Calculated properties

Compound & Symmetry & Functional & Remark & Result \\
\hline
rutile-type IrO$_2$(100) contact to trirutile MgSb$_2$O$_6$(100) & - & r2SCAN+rVV10 with HSE06 band edges & this method failed a lab check: a barrier's change between two metals on one substrate & n-type Schottky barrier height 0.446 eV; p-type Schottky barrier height 2.83 eV \\
PdO2 & Pnnm & r²SCAN & - & net spin moment 0.0 μB per atom \\
amorphous Ge$_{0.1}$Si$_{0.9}$O$_2$/GaN interface & - & r²SCAN & a learned potential made the glass & dielectric layer mass density 2.43 g/cc; optical dielectric constant of the insulator 2.20 \\
cubic KZnF$_3$(110) on an orthorhombic Sr$_2$Nb$_2$O$_7$(010) substrate & - & r2SCAN+rVV10 with HSE06 band edges & - & valence band offset of KZnF$_3$ with respect to Sr$_2$Nb$_2$O$_7$ -1.56 eV; conduction band offset of KZnF$_3$ with respect to Sr$_2$Nb$_2$O$_7$ 0.766 eV \\
cubic BaTe(100) on a rhombohedral RbTmO$_2$(0001) substrate & - & r2SCAN+rVV10 with HSE06 band edges & 4f levels left out & valence band offset of BaTe with respect to RbTmO$_2$ -1.16 eV; conduction band offset of BaTe with respect to RbTmO$_2$ -4.24 eV \\
film of tetragonal YSi$_2$(103) on tetragonal HfH$_2$(101) & - & r2SCAN+rVV10 & - & work of interfacial separation 1.84 J/m²; shortest interatomic distance across the interface 2.25 angstrom; contact potential across the interface 0.552 eV \\
Au/BeTe(110) Schottky junction & - & r²SCAN & - & interface energy 0.877 J/m² \\
interface between Co(0001) and SiO$_2$(001) (α-cristobalite type) & - & r2SCAN+rVV10 with HSE06 band edges & - & n-type Schottky barrier height 3.42 eV \\